Formula & Space group & Case & Method & Remark & Result \\
\hline
otherwise H-passivated Si(001)-2×1 surface with rebonded SB steps & - & reaction SiH2Cl2(g) → SiH2Cl* + Cl* (dissociative adsorption; SiH2Cl goes to the Ge atom and Cl to the Si atom) at two neighbouring rebonded atoms at a step's foot (bare Si and bare Ge), 4.73 nm² supercell & transition-state theory on RPBE//r²SCAN+rVV10 & r2SCAN+rVV10 missed its lab check on barriers; a barrierless path may exist & log10 of the rate in s⁻¹ per unoccupied site for gas-phase reactant at 1 Torr crossing the barrier at 400 °C -0.4; log10 of the rate in s⁻¹ per unoccupied site for gas-phase reactant at 1 Torr crossing the barrier at 600 °C 0.1; log10 of the rate in s⁻¹ per unoccupied site for gas-phase reactant at 1 Torr crossing the barrier at 800 °C 0.4; log10 of the rate in s⁻¹ per unoccupied site for gas-phase reactant at 1 Torr crossing the barrier at 1000 °C 0.7 \\
the gas-phase dissociative ionization e⁻ + MgH(NEtMe) → Mg(NEtMe)⁺ (rearranged) + H + 2 e⁻ & - & - & ωB97M-V//ωB97X-D3(BJ) & not checked against measurements & thermochemical threshold at 0 K 9.63 eV \\
reaction MeCpH* → (MeCp)* + H* on Al/Sc-terminated Al3Sc(111) & - & MeCpH: 1-methylcyclopentadiene & RPBE//rev-vdW-DF2 & not checked against measurements & reaction energy relative to isolated adsorbed species, without coadsorbate interactions -0.78 eV \\
amorphous indium gallium zinc oxide with an atomic ratio of In:Ga:Zn = 2:1:3 & - & In atom (neighbours O at 2.15, 2.20, 2.20 and 2.30 Å; nearest metal Zn at 2.64 Å; 3.83 Å from the defect) with the most spin in its sphere at an O vacancy (charge +1; the missing O was bonded to 3 In and 1 Zn; nearest metals In at 2.3 Å, In at 2.4 Å, Zn at 2.5 Å, In at 2.8 Å and Ga at 3.0 Å) & LAK on r²SCAN geometries & not checked against measurements; a learned potential made the glass; the isotropic part lacks core polarization; this form is never the stable one in HSE06 & isotropic ¹¹⁵In HFCC 4999 MHz; ¹¹⁵In hyperfine coupling tensor principal component (smallest in magnitude) 4885 MHz; A_mid(¹¹⁵In) (hyperfine principal value of intermediate magnitude) 4885 MHz; largest-magnitude eigenvalue of the In-115 hyperfine matrix 5227 MHz \\
hexagonal molybdenum monophosphide (MoP) & P-6m2 & freestanding 3.98-nm-thick (0001)-oriented thin film, 25 atomic layers, Mo-terminated on both sides, T = 300 K, transport along [11-20], projected onto atomic spheres & r²SCAN & - & layer-resolved ballistic conductance fraction (layer 13 from the top, Mo plane) 6.7 % \\
diamond cubic elemental silicon & - & Ca_i center, N↑ − N↓ equivalent to 1 μB at q = +1 and 2 μB at q = 0 & r²SCAN & the spin is unsure; this method missed its lab check & (0/+) donor level above the valence band 0.75 eV; (0/+) donor level below the conduction band 0.02 eV \\
gaseous Se(NH2)⁺ & - & singlet, cation of: amidoselenium & r²SCAN-D4//ωB97X-D3(BJ) & - & electronic energy difference (triplet minus singlet) 0.09 eV \\
oxygen-deficient La-doped rutile TiO2 (4 Ti-site La and 2 O vacancies in 8 f.u.) & - & lowest arrangement found, stress-free, space group Cc, the ideal rutile cell's axes a ≤ b & PBEsol on r²SCAN+rVV10 geometries & this method missed its lab check; the rutile cell is probably only metastable; the rutile cell is partly reconstructed & electronic contribution to the permittivity along a 4.90; clamped-ion permittivity along the b axis 4.90; high-frequency relative permittivity parallel to the c axis 5.17 \\
MoCl5(ads) → MoCl4(ads) + Cl(ads) on Mo(110) at a NH precoverage of 5.3 nm⁻² & - & supercell area of 1.12 nm² & harmonic transition-state theory on rev-vdW-DF2 & this method missed its lab check on clean surfaces' barriers; the layer rearranges into a higher form than its reference, and a lower one may exist; an adsorbed state may be short-lived; it may split as it lands; may be too fast, as any rise to the separated fragments isn't counted; further bonds break past the saddle & log10(k1/s⁻¹), forward step, T = 200 °C 11.6; log10(k1/s⁻¹), forward step, T = 300 °C 11.8; log10(k1/s⁻¹), forward step, T = 400 °C 11.9 \\
Mo((CH3)3CN)2(CH3NCH2)(N(CH3)2) adsorbed on Si-terminated hexagonal MoSi2(10-11) & - & - & optB88-vdW//rev-vdW-DF2 & the same calculation in rev-vdW-DF2 missed its lab check & energy of formation from Mo(s), CH4(g), NH3(g) and H2(g) 7.61 eV \\
the gas-phase dissociative ionization e⁻ + SiMe3(SMe) → SiMe3⁺ + SMe + 2 e⁻ & - & - & PBE0-D3(BJ)//ωB97X-D3(BJ) & not checked against measurements & thermochemical threshold at 0 K 9.97 eV \\
amorphous AlF3 model & - & reaction AlH* + 2 F* → Al vacancy + AlHF2(g) at a top Al atom (originally bonded to 5 F), 1.39 nm² supercell & ωB97M-V//r²SCAN+rVV10 & not checked against measurements; one site of one small amorphous model & energy cost of releasing the etch product from the surface into the gas phase 4.02 eV \\
isolated slab with 6 metal-atom layers built from bulk P21/c ZrO2 in the (100) orientation & - & 2 HF(ads) per side per cell, cell area 28 Å² & HSE06 on r²SCAN+rVV10 geometries & not checked against measurements; sensitive to the arrangement of H; the k-mesh can miss a band edge & electron affinity from the bulk CBM, averaged over both surfaces 3.53 eV \\
dissociative electron capture by Sc(NH2)2 in the gas phase giving Sc(NH2) + NH2⁻ & - & - & B2GP-PLYP-D3(BJ)//ωB97X-D3(BJ) & not checked against measurements; spin-contaminated & thermochemical threshold at 0 K 3.30 eV \\
Pt(111), with a quarter layer of O in fcc hollows (2×2) & - & reaction Ru(dmbd)(CO)3 → C9H9O3Ru* + H* (dissociative adsorption; dmbd = 2,3-dimethylbutadiene), 1.07 nm² supercell & RPBE//r²SCAN+rVV10 & not checked against measurements & reactant adsorption energy (negative if bound) 0.91 eV \\
SiO2 on Si(001) under 1.5% biaxial compression & - & Si atom (bonded to 1 H at 1.58 Å and 3 Si at 2.30 to 2.33 Å; bonded to the added H; 7.5 Å into the Si from the interface) at interstitial H (charge +1; 8.1 Å into the Si from the interface) in a stack & HSE06 ΔSCF & atoms' shifts narrowly missed their lab check; one small model of the interface; the frozen core made Si's shifts 12% too large in test molecules & ΔEB(Si 2p) relative to the same atom in the defect-free system 1.11 eV \\
the gas-phase reaction Hf(N(CH3)2)3Cp + cyclo[CH2SiH2CH2SiH2] → Hf(CH2SiH2CH2SiH2N(CH3)2)(N(CH3)2)2Cp & - & second reactant: a molecular model of a carbosilane ring of two Si; surface modeled: a low-k organosilicate & transition-state theory with Eckart tunneling on ωB97M-V//ωB97X-D3(BJ) & not checked against measurements; another of the model's groups binds in the highest saddle, which may lie too low & log₁₀[k∞(100 °C)/(cm³ molec⁻¹ s⁻¹)] -24.9; log₁₀[k∞(200 °C)/(cm³ molec⁻¹ s⁻¹)] -23.4; log₁₀[k∞(300 °C)/(cm³ molec⁻¹ s⁻¹)] -22.3; log₁₀[k∞(400 °C)/(cm³ molec⁻¹ s⁻¹)] -21.5 \\
monoclinic hafnium zirconate (HfZrO4) & Pc & (Va_O + Va_O) complex, polar orthorhombic phase, Hf and Zr in alternate (001) planes, charge +1, spin 1/2, on the O site with 1 Hf and 2 Zr at a mean 2.11 Å and the O site with 2 Hf and 2 Zr at a mean 2.19 Å, about C1 symmetry, nucleus: Zr with 5 O at 2.03 to 2.29 Å, 3.93 Å from the atom with the most spin & DD-PBE0 on HSE06 geometries & the isotropic part lacks core polarization & ⁹¹Zr anisotropic hyperfine coupling constant b (A∥ = a + 2b) -9.76 MHz \\
HCOOH* + Cl* -> HCOO* + HCl* on Co (0001) & - & - & r²SCAN+rVV10//rev-vdW-DF2 & not checked against measurements & reaction energy relative to isolated adsorbed species, without coadsorbate interactions 1.16 eV \\
the gas-phase dissociative electron attachment e⁻ + IrMeCl2 → IrMeCl + Cl⁻ & - & - & PBE0-D3(BJ)//ωB97X-D3(BJ) & not checked against measurements; a ground state's spin is unsure & thermochemical threshold at 0 K 0.19 eV \\
β-trisilicon tetranitride & - & (C_Si + Hf_Si) complex, charge 0, C1 but nearly Cs symmetry, local vibrational mode: the 2nd highest of 2 & HSE06 at r²SCAN's lattice & may lie within the host's longitudinal optical band & mode frequency (harmonic) 1220 cm-1 \\
reaction RuCp(CO)2* → RuCp(CO)* + CO* on Ru(10-11) & - & - & optB88-vdW//rev-vdW-DF2 & this method puts whole depositions too far uphill & reaction energy relative to isolated adsorbed species, without coadsorbate interactions -0.40 eV \\
dissociative ionization of gas-phase GeH3Br by electron impact to give GeH2Br⁺ + H + 2e⁻ & - & - & ωB97M-V//ωB97X-D3(BJ) & not checked against measurements & thermochemical threshold at 0 K 11.29 eV \\
non-crystalline Al2O3 with an areal fluorine density of 7.2 atoms nm⁻² & - & reaction MoF6 → MoF5* + F*, surface cell area 1.11 nm², p = 10 Pa & transition-state theory on ωB97M-V//r²SCAN+rVV10 & r2SCAN+rVV10 missed its lab check on sticking probabilities; a lower, reacted state exists; includes a rearrangement of the surface; one patch of a glass that a learned potential made; the product can fall back, so it assumes a further step that takes 1 s; the slab has a lower form & log10 of the net rate per site in s⁻¹ at 150 °C, ignoring competing reactions 1.2; log10 of the net rate per site in s⁻¹ at 250 °C, ignoring competing reactions 1.2; log10 of the net rate per site in s⁻¹ at 350 °C, ignoring competing reactions 1.2; log10 of the net rate per site in s⁻¹ at 450 °C, ignoring competing reactions 1.0 \\